{"formula": "Ti4ZnPbC2", "sg": "P-6m2", "xc": "DFT (PBE)", "near-Fermi-level density of states (DOS, window half-width ≈ 0.2 eV) [states/eV per atom]": 0.486}
{"formula": "tetragonal LaPdRuSn2", "sg": "I-4m2", "case": "-0.8% uniaxial strain along [001]", "xc": "DFT (PBE)", "near-Fermi-level density of states (DOS, window half-width ≈ 0.2 eV) [states/eV per atom]": 0.775, "strain energy [meV/atom]": 0.399, "uniaxial normal stress (compression negative) [GPa]": -0.414}
{"formula": "cubic TaP", "sg": "Fm-3m", "xc": "optB88-vdW", "near-Fermi-level density of states (DOS, window half-width ≈ 0.2 eV) [states/eV per atom]": 0.691}
{"formula": "tetragonal La2NiSiS6", "sg": "P4/mmm", "xc": "DFT (PBEsol)", "near-Fermi-level density of states (DOS, window half-width ≈ 0.2 eV) [states/eV per atom]": 0.322}
{"formula": "trigonal Cu2ZnSnO4", "sg": "P-3m1", "xc": "PBE+U", "near-Fermi-level density of states (DOS, window half-width ≈ 0.2 eV) [states/eV per atom]": 0.588}
{"formula": "trigonal TiMoN2", "sg": "P3m1", "case": "-2% biaxial strain in the (0001) plane", "xc": "DFT (PBE)", "near-Fermi-level density of states (DOS, window half-width ≈ 0.2 eV) [states/eV per atom]": 0.507, "spin polarization P close to the Fermi level [%]": -6.77, "maximum atom-resolved spin moment [Bohr magnetons]": 0.121, "strain energy [meV/atom]": 16.25, "average in-plane normal stress (+ tensile, − compressive) [GPa]": -13.37}
{"formula": "rhombohedral Fe2Co2Ni", "sg": "R3m", "case": "-4.5% biaxial strain in the (0001) plane", "xc": "BLYP", "near-Fermi-level density of states (DOS, window half-width ≈ 0.2 eV) [states/eV per atom]": 1.170, "spin polarization P close to the Fermi level [%]": -20.23, "maximum atom-resolved spin moment [Bohr magnetons]": 2.017}
{"formula": "GaAlNAs", "sg": "R3m", "case": "on the lattice of GaAlNP", "xc": "DFT (PBE)", "near-Fermi-level density of states (DOS, window half-width ≈ 0.2 eV) [states/eV per atom]": 0.201}
{"formula": "cubic ZrNi2", "sg": "Fd-3m", "xc": "RPBE", "near-Fermi-level density of states (DOS, window half-width ≈ 0.2 eV) [states/eV per atom]": 1.041}
{"formula": "GdPd2P2", "sg": "I4/mmm", "xc": "r2SCAN meta-GGA", "remark": "doubtful", "near-Fermi-level density of states (DOS, window half-width ≈ 0.2 eV) [states/eV per atom]": 0.262, "spin polarization P close to the Fermi level [%]": -2.72}
{"formula": "trigonal Hg2PCl", "sg": "P3m1", "xc": "DFT (PBEsol)", "near-Fermi-level density of states (DOS, window half-width ≈ 0.2 eV) [states/eV per atom]": 0.156}
{"formula": "monoclinic AgCuS2", "sg": "P21/c", "case": "-2.4% biaxial strain in the (001) plane", "xc": "DFT (PBE)", "near-Fermi-level density of states (DOS, window half-width ≈ 0.2 eV) [states/eV per atom]": 0.398, "strain energy [meV/atom]": 5.631, "average in-plane normal stress (+ tensile, − compressive) [GPa]": -1.851}